Simulation summary

At the r²SCAN+rVV10 level, w-GaN:Gd with Gd at 33.3% of cation sites ((0001) film at +1% biaxial strain, one quasi-random Ga32Gd16N48 cell, single domain) shows a clamped-ion piezoelectric constant e33 of -0.82 C m⁻², an e33^int of 2.59 C m⁻² and an elastic constant C33 without internal-strain relaxation of 328 GPa.

According to BEEF-vdW on rescaled rev-vdW-DF2 geometries, Sn in place of one Si atom in the top plane of the Si-terminated NbSi2(10-12) surface (remark: the same calculation in rev-vdW-DF2 missed its lab check on pure metals) has a substitution energy referenced to solid α-Sn and solid Si of -0.08 eV and a segregation energy ΔE_seg referenced to a like site 4.1 Å beneath the surface (negative values favour this site) of -1.73 eV.

According to PBE0-D3(BJ)//ωB97X-D3(BJ), the gas-phase oxygen atom transfer reaction RhCl(CO)2 + N2O → RhOCl(CO)2 + N2 (remark: the same calculation in ωB97M-V missed its lab check on transition metals' reaction enthalpies) has a 298 K reaction enthalpy of -19.6 kJ/mol.

According to HSE06 + Boltzmann transport with a constant mean free path, hafnium silicon telluride (space group P4/nmm) (r2SCAN structure) (remark: the same calculation in r2SCAN missed its lab check; without dispersion, so weakly bound layers or chains may lie too far apart; so anisotropic that a polycrystal's value can lie far from the mean) has an apparent Hall density at T = 295 K based on the magnitude of the average RH of 0.973 ×10²² cm⁻³ and a μ_Hall/ℓ (T = 295 K, MFP ℓ in nm) of 2.24 cm²/Vs.

According to r²SCAN+rVV10 with HSE06 band edges, a Si atom occupying a Se lattice site (Si_Se) in monoclinic arsenic(III) selenide (space group P2_1/c) (on the 4e site with 2 As neighbours at a mean 2.43 Å, with the pure elements as reservoirs) (remark: not checked against measurements) has a defect formation energy at mid-gap of 2.01 eV and a lowest-formation-energy charge state at midgap of 0.00 e.

At the ωB97M-V/C-PCM//B3LYP-D4 level, Si nitride Si-N bond cleavage by NH2O⁻ (Si(NHSiH3)3-NH2 cluster, aqueous phase) (3 further explicit waters, etchant at 1 mol/L, associative path) (remark: this method missed its lab check) shows a reactant-complex free energy at 25 °C, referenced to the free reactants of 17.3 kJ/mol, a relative Gibbs energy of TS1 (Si-O formation, 25 °C, separated reactants taken as zero) of 49.7 kJ/mol, a G(first intermediate, adduct) − G(separated reactants) at 25 °C of 38.4 kJ/mol, a relative Gibbs energy of TS2 (hydrogen transfer, 25 °C, separated reactants as zero) of 48.8 kJ/mol, a ΔG(IM2) relative to isolated reactants (adduct, T = 25 °C) of 42.9 kJ/mol and a ΔG‡ for Si-O bond formation via TS3 measured from the separated reactants at 25 °C of 65.9 kJ/mol.

According to LAK on r²SCAN geometries, crystalline GaAs (F-43m) containing 6.25 C_As impurities per hundred As sites (1.4×10²¹ cm⁻³) (periodic array of neutral dopants, at the undoped r2SCAN lattice, no spin-orbit coupling) (remark: not checked against measurements) has a number of free holes per dopant atom of 1.

At the scalar-relativistic r²SCAN level, an isolated pair of neutral Mo and La atoms (lowest electronic state found, spin-unrestricted) shows a ⟨S^2⟩ at 0.35 Å separation of 0.75, a ⟨S^2⟩ at 0.4 Å separation of 0.75, a ⟨S^2⟩ at 0.45 Å separation of 0.75, a ⟨S^2⟩ at 0.5 Å separation of 0.75, a ⟨S^2⟩ at 0.6 Å separation of 15.75 and a ⟨S^2⟩ at 0.7 Å separation of 3.83.

According to LAK on r²SCAN geometries, a Ga atom (bonded to 4 O at 1.83 to 1.89 Å) in amorphous indium gallium zinc oxide with an atomic ratio of In:Ga:Zn = 1:1:2 (defect-free, quenched sample 2) (remark: such values missed their lab check; a learned potential made the glass) has a quadrupole interaction constant C_Q of the ⁷¹Ga nucleus of 10.2 MHz.

According to optB88-vdW//rev-vdW-DF2, the surface reaction Ti(CH3)2* + H* ⟶ Ti(CH3)* + CH4* on the N/Ti-terminated TiN(100) slab (remark: this method puts whole depositions too far uphill) has a surface reaction energy ΔE, each adsorbate in its own cell of 0.41 eV.

At the r²SCAN level, antisite Si on the C sublattice next to a H interstitial defect (Si_C–H_i) in 4H-carborundum (4H polytype, charge -1, Cs symmetry, local vibrational mode: the 2nd highest of 3) shows a KE(defect H)/KE(mode) of 0.94 and an angle between the c axis and the displacement of the defect H atom of 90 deg.

At the r²SCAN+rVV10//rev-vdW-DF2 level, CCN adsorbed on Ni-terminated δ-Ni2Si(100) (axes b < a < c) (remark: the same calculation in rev-vdW-DF2 missed its lab check) shows a ΔEf (vs. CH4(g), NH3(g), H2(g)) of 5.05 eV.

At the HSE06-D3(BJ)//r²SCAN+rVV10 level, the etch step (*O)3Zr(OH) + HCl(g) → (*O)3ZrCl + H2O(g) (HCl replacing OH; Zr in place of the reacting Si atom) on (101) surface of α-cristobalite SiO2 with a single-silanol density of 4.9 nm⁻² (1.63 nm² cell) (remark: not checked against measurements; a lower adsorbed state, with the proton already passed, may exist) shows a ΔE_ads prior to reaction (< 0 when bound) of -0.45 eV.

According to transition-state theory on optB88-vdW//r²SCAN+rVV10, 2,2,6,6-tetramethyl-3,5-heptanedione (enol) adsorbed on clean Ru(0001) (1.57 nm² cell, gas at 10 Pa) (remark: not checked against measurements) has a log₁₀ of the equilibrium fractional surface coverage of the undissociated molecule at 250 °C, reactions excluded of 0.0.

At the r²SCAN+rVV10//rev-vdW-DF2 level, MoN* dissociation to Mo* and N* on the Mo(110) surface (remark: this method puts whole depositions too far uphill) shows a surface reaction energy ΔE, each adsorbate in its own cell of 0.01 eV.

At the LDA level, w-GaN:La with La at 16.7% of cation sites ((0001) film at -3% biaxial strain, one quasi-random Ga40La8N48 cell) (remark: not checked against measurements) shows an a-axis length of 3.187 Å and a c-axis lattice constant of 5.405 Å.